Ba₄Ga₂O (P2₁/m) by r2SCAN+rVV10 → log moment slope with log volume 0.71, hydrostatic bulk modulus 17.8 GPa
Al₂Ir₂MgMnTi₂ (P-4m2) by DFT-r2SCAN → log moment slope with log volume 0.70, hydrostatic bulk modulus 163 GPa
Ca₃LaO₁₂Ti₄ (Pm) by r2SCAN+U → log moment slope with log volume 0.56, hydrostatic bulk modulus 191 GPa
Ti3Fe2Ni (P4/mmm) by DFT-r2SCAN → log moment slope with log volume 3.70, hydrostatic bulk modulus 146 GPa
Co₂CuSc₃ (P4/mmm) by DFT-r2SCAN → log moment slope with log volume 1.60, hydrostatic bulk modulus 97.8 GPa
CaCrAs2 (R-3m) by DFT-r2SCAN → log moment slope with log volume 0.85, hydrostatic bulk modulus 70.4 GPa
Cr₃Cu₂HfSe₈ (R-3m) by DFT-r2SCAN → log moment slope with log volume 0.57, hydrostatic bulk modulus 78.1 GPa
Cr₂Mn₃O₂₄P₆Sn (P1) by r2SCAN+U → log moment slope with log volume 0.22, hydrostatic bulk modulus 137 GPa
iron(III) selenide (C2/m) by DFT-r2SCAN → log moment slope with log volume 0.60, hydrostatic bulk modulus 50.3 GPa
Ca₅Ga₂Zn (I4/mcm) by DFT-r2SCAN → log moment slope with log volume 0.25, hydrostatic bulk modulus 30.1 GPa
AlFe₂Ga (I4/mmm) by DFT-r2SCAN → log moment slope with log volume 1.06, hydrostatic bulk modulus 123 GPa
Se₁₂V₇ (C2/m) by r2SCAN+rVV10 → log moment slope with log volume 1.39, hydrostatic bulk modulus 45.5 GPa
CoFeP₆ (C2/m) by DFT-r2SCAN → log moment slope with log volume 2.32, hydrostatic bulk modulus 146 GPa
Al₃MnRh₄ (I4/mmm) by DFT-r2SCAN → log moment slope with log volume 0.30, hydrostatic bulk modulus 205 GPa
Al₁₃Cr₄Ge₄ (F-43m) by DFT-r2SCAN → log moment slope with log volume 2.27, hydrostatic bulk modulus 112 GPa
MnRu₂V₅ (I4/mmm) by DFT-r2SCAN → log moment slope with log volume 15.7, hydrostatic bulk modulus 146 GPa
Mn₂Pt₉W (P4/mmm) by DFT-r2SCAN → log moment slope with log volume 0.29, hydrostatic bulk modulus 244 GPa
ScTi4Ni5 (P4/mmm) by DFT-r2SCAN → log moment slope with log volume 2.97, hydrostatic bulk modulus 150 GPa
Au₆MnZr (C2/m) by DFT-r2SCAN → log moment slope with log volume 0.18, hydrostatic bulk modulus 147 GPa
OSc₂Sn₂Y₂ (I4/mmm) by DFT-r2SCAN → log moment slope with log volume 0.79, hydrostatic bulk modulus 85.0 GPa
Al₃Au₆Eu₂ (R-3c) by DFT-r2SCAN → log moment slope with log volume 0.01, hydrostatic bulk modulus 98.0 GPa
Al₄CeGe₂Pt (R-3m) by DFT-r2SCAN → log moment slope with log volume 0.68, hydrostatic bulk modulus 90.3 GPa
Co₁₁Ga₅Mn₄ (R-3m) by DFT-r2SCAN → log moment slope with log volume 0.88, hydrostatic bulk modulus 182 GPa
lithium iron(III) pyrophosphate (P2₁) by r2SCAN+U → log moment slope with log volume 0.01, hydrostatic bulk modulus 60.9 GPa
FeNbPt₄ (C2/m) by DFT-r2SCAN → log moment slope with log volume 0.63, hydrostatic bulk modulus 243 GPa
Ni(NO3)2 (R-3) by r2SCAN+U → log moment slope with log volume -0.03, hydrostatic bulk modulus 50.8 GPa
Co8NiSi4B2 (I-42m) by DFT-r2SCAN → log moment slope with log volume 1.39, hydrostatic bulk modulus 230 GPa
FePt6Zn (P4/mmm) by DFT-r2SCAN → log moment slope with log volume 0.82, hydrostatic bulk modulus 241 GPa
Fe₂La₂Mn (C2/m) by DFT-r2SCAN → log moment slope with log volume 0.53, hydrostatic bulk modulus 48.6 GPa
Al₂Au₄MgMn (R-3m) by DFT-r2SCAN → log moment slope with log volume 0.38, hydrostatic bulk modulus 123 GPa
Ba₆Ca₈Sr (R-3) by DFT-r2SCAN → log moment slope with log volume 0.26, hydrostatic bulk modulus 11.6 GPa
CuInMnNi (F-43m) by DFT-r2SCAN → log moment slope with log volume 0.38, hydrostatic bulk modulus 127 GPa